Simulation summary

low-density amorphous InGaZnO<sub>4</sub> (5.24 g/cm³), O atom (bonded to 1 In and 2 Ga; 3.47 Å from the defect) at an O vacancy holding one H (charge -1; as H on metal; the missing O was bonded to 2 In and 1 Zn; nearest metals In at 1.6 Å, In at 1.8 Å, Zn at 2.2 Å, Zn at 2.6 Å and In at 3.4 Å)
functional: LAK on r²SCAN geometries
remark: such values missed their lab check; a learned potential made the glass; metals trap two of the electrons, and in HSE06 such forms are almost never as stable as charge +1
quadrupole coupling C_Q of ¹⁷O: 4.20 MHz